Computed values

Calculations on an Na atom dissolved interstitially in amorphous Sc2O3 (charge state +1, averaged over the lowest-energy site in each cell) with DFT (r2SCAN) (remark: this method missed its lab check; a learned potential made the glass) yield a distance from Na to its nearest atom of 2.15 Å.
With DFT (r2SCAN), we obtain for Na on Zn's site at the perfect screw dislocation in ZnSe (F-43m) (Burgers vector 1/2⟨110⟩, line along ⟨110⟩, lowest core structure found, one defect per 16.0 Å of line) a distance from Na to its nearest atom (at the core, charge -1) of 2.73 Å, a Löwdin charge of Na (at the core, charge -1) of 0.63 e, a distance of its best site from the core's centre (charge -1) of 2.4 Å and an excess Voronoi volume of its best site in the clean core (charge -1) of 0.1 %.
Calculations on Na interstitial at the C-core 90° Shockley partial dislocation in SiC (F-43m, No. 216) (Burgers vector 1/6⟨112⟩, line along ⟨110⟩, glide plane (111), core structure: glide set, with the double-period reconstruction, one defect per 12.3 Å of line) with DFT (r2SCAN) yield a distance from Na to its nearest atom (in the bulk, charge +1) of 1.99 Å and a Löwdin charge of Na (in the bulk, charge +1) of 0.80 e.
Calculations on Na_Zn at an (a+c)-type threading mixed dislocation in ZnO (P63mc, No. 186) (b = (1/3)⟨11-23⟩, u = [0001], gliding on (1-100), lowest-energy core of those found, linear defect density 1/(10.4 Å)) with DFT (r2SCAN) yield a distance from Na to its nearest atom (in the bulk, charge -1) of 2.19 Å and a Löwdin charge of Na (in the bulk, charge -1) of 0.68 e.